DFT results

We ran SevenNet-0 (machine-learned potential) on rhombohedral Nb₃Si₄C₇ (#160) and found that its formation energy from the elements is -0.11 eV per atom.
When tetragonal Ba₂CaRuS₆ (#87) is calculated with DFT-PBEsol, the formation energy from the elements is -1.24 eV per atom.
When monoclinic ZrTa₂WC₄ (#12) is calculated with vdW-DF-cx (remark: doubtful: it includes the strain energy of another functional's geometry), the formation energy from the elements is -0.58 eV per atom.
When tetragonal AgGa₅ (#140) is calculated with DFT-r2SCAN, the formation energy from the elements is 0.10 eV per atom.
We ran DFT-PBEsol on CoAgCuAl5 (P3m1) and found that its formation energy from the elements is -0.18 eV per atom.
We ran DFT-r2SCAN on trigonal CsSnBiBr₆ (#149) and found that its formation energy from the elements is -1.24 eV per atom.
When Cs2TaBr6 (Fm-3m) is calculated with DFT (LDA) (remark: doubtful: it includes the strain energy of another functional's geometry), the formation energy from the elements is -1.63 eV per atom.
We ran MS-PBEl on cubic Zn₄N (#221) and found that its formation energy from the elements is 0.48 eV per atom.
We ran DFT (LDA) on trigonal Sn₂Sb₂Te₅ (#164) (remark: doubtful: it includes the strain energy of another functional's geometry) and found that its formation energy from the elements is -0.17 eV per atom.
We ran DFT-r2SCAN on Li2WF6 (P-31c) and found that its formation energy from the elements is -2.73 eV per atom.
When orthorhombic La₂MnO₄ (#69) is calculated with SOGGA (remark: doubtful: it includes the strain energy of another functional's geometry), the formation energy from the elements is -2.76 eV per atom.
When cubic NbCo₂Sb (#225) is calculated with MACE-MPA-0 (machine-learned potential), the formation energy from the elements is 0.01 eV per atom.
We ran DFT-r2SCAN on tetragonal GaAlPSb (#115) and found that its formation energy from the elements is -0.35 eV per atom.
We ran DFT-r2SCAN on trigonal Zr₃Co₈In (#156) (FM) and found that its formation energy from the elements is -0.21 eV per atom.
We ran TPSS on orthorhombic NaNCO (#63) (remark: doubtful: it includes the strain energy of another functional's geometry) and found that its formation energy from the elements is -0.20 eV per atom.
We ran DFT-HSE06 on monoclinic Ta₂Co₇ (#12) (remark: doubtful) and found that its formation energy from the elements is -0.16 eV per atom.
When monoclinic Sn₄Zn₄Te₃Se₅ (#8) is calculated with rev-vdW-DF2, the formation energy from the elements is -0.36 eV per atom.
We ran DFT-r2SCAN on tetragonal BaSrYTaO₆ (#82) and found that its formation energy from the elements is -3.50 eV per atom.
We ran r2SCAN+D3(BJ)-ATM on orthorhombic LaY₄ (#65) and found that its formation energy from the elements is 0.03 eV per atom.
We ran vdW-DF on monoclinic Ag₃Ga₂BiSe₆ (#12) (remark: doubtful: it includes the strain energy of another functional's geometry) and found that its formation energy from the elements is -0.23 eV per atom.
We ran MACE-MPA-0 (machine-learned potential) on orthorhombic LiNi₅ (#65) and found that its formation energy from the elements is 0.02 eV per atom.
When C4H6N10 (P21/c) is calculated with r2SCAN+D3(BJ), the formation energy from the elements is -0.01 eV per atom.
When Sr2CaBi2 (Cmc21) is calculated with DFT-r2SCAN (remark: doubtful: it relaxed to a cell whose proportions differ from the given one's by over 8%), the formation energy from the elements is -1.09 eV per atom.
We ran DFT-r2SCAN on orthorhombic AlMoIrRh (#47) and found that its formation energy from the elements is -0.31 eV per atom.